Compound; Case; Method; Remark; Formation energy spread (1σ) over sites at charge +1 [eV]
F_O in a-InGaZnO4 (cooling rate 270 K/ps); Fermi level at the conduction band minimum, against ½F2 and ½O2; HSE06 (relaxed in HSE06); "a learned potential made the glass; not checked against measurements"; 0.36